Calculated properties

LiS$_{2}$Sm (R-3m) was studied in hybrid DFT (HSE06) (remark: 4f levels left out), where its theoretical smallest direct band-gap energy E$_{g}$,dir equals 3.49 eV.
H$_{5}$LiMg$_{2}$Os (P4/nmm) was studied in DFT (r2SCAN), where its theoretical smallest direct band-gap energy E$_{g}$,dir equals 1.56 eV.
O$_{3}$PtRa (P6$_{3}$mc) was studied in r2SCANh, where its theoretical smallest direct band-gap energy E$_{g}$,dir equals 3.40 eV and its density ρ equals 9.57 g cm⁻³.
F$_{5}$NaO$_{2}$V$_{2}$ (I4/mmm) was studied in r2SCAN+rVV10, where its theoretical smallest direct band-gap energy E$_{g}$,dir equals 2.27 eV.
F$_{8}$PbSn (C2/m) was studied in DFT (r2SCAN), where its theoretical smallest direct band-gap energy E$_{g}$,dir equals 3.14 eV.
ClFPt (P2$_{1}$) was studied in hybrid DFT (HSE06), where its theoretical smallest direct band-gap energy E$_{g}$,dir equals 2.91 eV.
SrLu$_{2}$O$_{4}$ (strontium lutetium oxide) (Pnma) was studied in DFT (PBEsol), where its theoretical smallest direct band-gap energy E$_{g}$,dir equals 3.45 eV.
Within DFT (r2SCAN), α-BaP$_{2}$Zn$_{2}$ is found to have a theoretical smallest direct band-gap energy E$_{g}$,dir of 0.62 eV.